Simulation summary

Calculations on HfTaMn2 (Fm-3m) with PET-OMat-S (machine-learned potential) yield a volume of 15.0 Å³/atom.
With HSE06, we obtain for SrCaAu2F8 (I422) (remark: doubtful: a missing or small moment may come from starting with too little spin, or none) a theoretical band gap of 0.00 eV.
Calculations on MoVPt2Se8 (P2) with r²SCAN+rVV10 (remark: doubtful) yield a volume of 21.6 Å³/atom.
Calculations on ZrTiPt10 (C2/m) with PBEsol yield a volume of 15.3 Å³/atom.